Computed values

DFT (PBEsol) run on double perovskite tricalcium tungstate, +0.75% shear strain between [100] and [010] finished: lowest Γ-point phonon frequency excluding acoustic modes (imaginary reported as negative) = 72.44 1/cm, mean high-frequency relative permittivity = 4.424, polarization-averaged long-wavelength refractive index = 2.103
DFT (PBEsol) run on NaCaCoH6 (F-43m, cubic) finished: lowest Γ-point phonon frequency excluding acoustic modes (imaginary reported as negative) = 191.1 1/cm, mean high-frequency relative permittivity = 4.204, polarization-averaged long-wavelength refractive index = 2.050, optical birefringence (extraordinary minus ordinary) = 0.000